Calculations on the (110) face of fcc ruthenium monohydride (9.8 Å thick film) with r2SCAN yield an extent of the slab's atomic coordinates along the surface normal of 8.442 Å and a smallest interatomic separation of 1.882 Å.

With r2SCAN, we obtain for the (100) face of tetragonal Sc2Pt2In [P4/mbm] (11.3 Å thick film) a ⟨d_NN⟩ of 2.730 Å, an extent of the slab's atomic coordinates along the surface normal of 9.703 Å and a smallest interatomic separation of 2.656 Å.

With LDA, we obtain for neutral antisite Ga on the Te sublattice (site 1 of 6) in monoclinic In6GaTe6Se [Cm] (42 atoms per supercell) a DOS near E_F (about ±0.4 eV) of 0.352 states/eV per atom.

Calculations on the neutral Ge self-interstitial in orthorhombic CoNiGe4 [Fmmm] (pure-element reservoirs, 24-atom supercell) with HSE06 (remark: doubtful: it includes the strain energy of another functional's geometry) yield a defect formation energy of 3.23 eV.

Calculations on TaMoC2 [P4/mmm] with r2SCAN yield a cell volume per atom of 10.8 Å³/atom.

With BEEF-vdW, we obtain for a neutral vacant Cu site (site 2 of 2) in monoclinic AgCu4F8 [C2/m] (26 atoms per supercell) a total spin magnetic moment of the cell of 6.488 Bohr magnetons and a maximum spin magnetic moment on a single atom of 0.698 Bohr magnetons.

Calculations on N substituting for O (4-fold site) in FeCu3O6 [Cmmm] (1 in 18) with r2SCAN (remark: not the ground state; doubtful) yield an a-axis lattice constant of 7.202 Å, a b-axis lattice constant of 9.598 Å, a c-axis lattice parameter of 2.871 Å, a mean dopant-site bond length (CN = 2) of 1.915 Å and a ΔV/V (per-atom volumes) of -0.594 %.

Calculations on Fe on the Re site (11-fold site) in triclinic Re3P4 [P-1] (1/15 substitution) with SOGGA yield a DOS near E_F (about ±0.4 eV) of 0.416 states/eV per atom.